At the DFT-r2SCAN level, a random alloy of B0.923Ga0.077P [F-43m] shows a mean atomic volume of 12.2 Å³/atom.

According to DFT-r2SCAN, a (101) slab of orthorhombic Dy2Ni2Al [Immm] (half a plane of Al termination above Dy) has a surface energy per unit area of 1.62 J m-2.

At the DFT-HSE06 level, a (31-1) slab of monoclinic Ba2YAg5S6 [C2/m] (S termination above Ag, from the bulk band edges) shows an ionization potential of 5.20 eV.

At the DFT-r2SCAN level, a (10-11) slab of rhombohedral ScHfN2 [R-3m] (half a plane of Sc termination above N) shows a surface energy per unit area of 2.57 J m-2.